We ran N12 on the rubidium potassium thallium bromide Rb2KTlBr4 [P2/m, monoclinic] and found that its ΔHf is -1.48 eV per atom.
When MgGeN2 (magnesium germanium nitride) [R3m, rhombohedral] (+1% uniaxial strain along [0001], other dimensions held) is calculated with PBEsol (remark: without LO-TO splitting), the highest phonon wavenumber at q = 0 (without LO–TO splitting) is 815 cm^-1.
When Ir5Ni intermetallic [P4/mmm, tetragonal] (+2% biaxial strain in the (110) plane, other dimensions held) is calculated with r2SCAN, the lowest optical phonon frequency at Γ (imaginary shown as negative) is 68.84 cm^-1.
We ran MACE-MPA-0 (machine-learned potential) on BaSrTiNbO6 [F-43m, cubic] and found that its G_VRH is 88.98 GPa, its isotropic Young's modulus in the Voigt–Reuss–Hill (VRH) scheme is 225.7 GPa, its c11 is 288.4 GPa, its c12 is 99.06 GPa, its c44 is 85.37 GPa and its VRH Poisson's ratio is 0.268.
When the francium cesium bromide FrCs3Br4 [Cmmm, orthorhombic] (-2.25% biaxial strain in the (010) plane) is calculated with PBEsol, the atomic volume is 45.4 Å³ per atom.
When BaMg3La2 intermetallic [P4/mmm, tetragonal] is calculated with MACE-MPA-0 (machine-learned potential), the lowest optical phonon frequency at Γ (imaginary shown as negative) is 53.47 cm^-1.
When La2AgIn3 [P3m1] is calculated with PET-MAD-S 1.6 (machine-learned potential), the atomic volume is 27.2 Å³ per atom.
We ran HSE06 on AgZnAlSe3 [Cm] and found that its mass density is 4.981 g/cc, its average nearest-neighbor distance is 2.436 Å, its unit-cell edge length a is 13.60 Å, its b lattice parameter is 4.012 Å, its c lattice constant is 5.939 Å and its interaxial angle β in the conventional cell is 115.9 deg.
When the sodium scandium sulfide NaScS2 [P-3m1, trigonal] is calculated with OFR2, the atomic volume is 19.8 Å³ per atom.
We ran optB88-vdW on Rb4CsH5 [R-3m] (remark: without LO-TO splitting) and found that its highest phonon wavenumber at q = 0 (without LO–TO splitting) is 737 cm^-1.
When MoCuAl4 intermetallic [P4/mmm, tetragonal] is calculated with r2SCAN, the unit-cell edge length a is 3.953 Å, the c lattice constant is 6.535 Å, the mass density is 4.349 g/cc and the average nearest-neighbor distance is 2.514 Å.
When Hf3Ni2Cu intermetallic [P4/mmm, tetragonal] is calculated with HSE06, the atomic volume is 16.3 Å³ per atom.